When Hf_{Nb} in a sheet of Nb3Br8 (1 out of 9) is calculated with PBEsol (remark: doubtful: the average over energy may be far from the value at the Fermi level itself, and can even change the other way), the density of states within about 0.4 eV of the Fermi energy is 0.241 states/eV per atom.

We ran PBEsol on Mg substituting for In in Ti5In3 (space group P63/mcm) (1 in 12) and found that its density of states within about 0.4 eV of the Fermi energy is 1.261 states/eV per atom.